First-principles data

reaction Rh(MeCp)(chd)* + H* → Rh(chd)* + MeCpH* on Rh(211), MeCpH: 1-methylcyclopentadiene, chd: 1,3-cyclohexadiene | RPBE//rev-vdW-DF2 (remark: this method puts whole depositions too far uphill; an adsorbate's ring lies on the surface, and has nearly left its metal) | reaction energy for separately adsorbed reactants and products -2.14 eV
hydrogen-passivated germanium (110) surface outside the reaction site, reaction GeH3* + H* → GeH2* + H2(g) (elimination from an adsorbed fragment; the group's H leaves with the other site's H) at two bonded surface atoms (Ge-GeH3 and Ge-H), periodic surface cell, 1.36 nm² | rev-vdW-DF2//r2SCAN+rVV10 (remark: not checked against measurements; other bonds change too) | reaction energy to the separated products 1.05 eV | reaction energy to the adsorbed products, before desorption 1.00 eV | desorption energy of the gaseous product 0.05 eV
*SiF2N(CH3)2 → *SiFN(CH3)2 + *F on the Co/Si-terminated CoSi2(110) facet | RPBE//rev-vdW-DF2 (remark: not checked against measurements; the surface itself rearranges) | reaction energy for separately adsorbed reactants and products 0.79 eV
reaction Ir(cyclo[CCHCHCHCH])* → Ir* + cyclo[CCHCHCHCH]* on Si-terminated IrSi(011) (axes b < a < c) precovered with 15.3 Si per nm², cell cross-section 1.57 nm^2 | RPBE//rev-vdW-DF2 (remark: this method puts whole depositions too far uphill; an adsorbed state may be short-lived; the surface itself rearranges; the layer is metastable) | reaction energy for separately adsorbed reactants and products -0.41 eV
decomposition of SiH3Cl* to SiH2Cl* + H* over silicon-terminated NiSi2(111) with preadsorbed chlorine (9.5 atoms/nm²), cell cross-section 1.15 nm^2 | rev-vdW-DF2 (remark: not checked against measurements; the surface itself rearranges; the layer rearranges into a higher form than its reference, and a lower one may exist) | reaction energy for separately adsorbed reactants and products 0.69 eV
the reaction OCFO* → CFO* + O* on Cu(111) | r2SCAN+rVV10//rev-vdW-DF2 (remark: not checked against measurements) | reaction energy for separately adsorbed reactants and products 1.20 eV
otherwise clean Si(001)-(2×1) surface, reaction SiH2Cl* → SiH2* + Cl* (decomposition of an adsorbed fragment; the group's Cl moves to a surface Si atom that is three or more bonds from its site, and its Si atom bonds to a surface Si atom that is two bonds from its site) at the two atoms of one dimer (Si-SiH2Cl and Si-Cl), periodic surface cell, 2.36 nm² | r2SCAN+rVV10 (remark: not checked against measurements; a state with two lone dangling bonds may have a lower, spin-polarized form; the reference surface relaxed to a lower form) | reaction energy -0.61 eV
MoSi2(110) surface step C2H6(a) → C2H5(a) + H(a) (tetragonal phase, Mo/Si-terminated) | rev-vdW-DF2 (remark: not checked against measurements) | reaction energy for separately adsorbed reactants and products 0.44 eV